First-principles data

We ran r2SCAN+rVV10 on rescaled r2SCAN geometries on interstitial Br in Al3Sc (space group Pm-3m) (most stable site, Br takes a site of Al and pushes that atom out, Br next to 9 Al and 4 Sc, host Al displaced off the lattice sites, Br taken from Br2 gas) (remark: not checked against measurements) and found that its E_sol (no ZPE) is 4.10 eV and its solution energy including r2SCAN zero-point energy is 4.11 eV.

We ran PBEsol on rescaled r2SCAN geometries on the helium interstitial in Pd2Si (space group No. 189) (lowest-energy site, He coordinated by 9 Pd and 2 Si, host Si atoms pushed off their lattice sites, referenced to He gas) (remark: not checked against measurements) and found that its E_sol (no ZPE) is 2.58 eV and its solution energy including r2SCAN zero-point energy is 2.65 eV.

When the fluorine interstitial in NbB2 (space group No. 191) (minimum-energy position, CN = 1 (F–B), via dissociation of HF into dissolved F and free H2) is calculated with PBEsol on rescaled r2SCAN geometries (remark: not checked against measurements; the real crystal is probably full of vacancies, unlike this ideal one), the E_sol (no ZPE) is 6.35 eV and the solution energy including r2SCAN zero-point energy is 6.32 eV.

When interstitial Ru in amorphous ZrSiO4 (q = 0, ensemble mean over amorphous models, lowest-energy site in each) is calculated with DD-PBE0 on r2SCAN geometries (remark: not checked against measurements; a learned potential made the glass), the solution energy relative to a free Ru atom is -2.08 eV.